Calculated properties

Formula  System  Method  Remark  Stable charge state across the Si0.75Ge0.25 band gap [e]
SiO2 on Si0.75Ge0.25(001) pseudomorphic to Si  Si dangling bond (backed by two Si and one Ge, a centre of the Pb family) with added F near the interface, in the Si0.75Ge0.25, 0.9 Å away from interface 1  r2SCAN  one site in one model; shallow levels aren't counted; a lower structure may be missing  0.00